PET-OMAD-S (machine-learned potential) run on TiVCSi (P-3m1) finished: bulk modulus = 182 GPa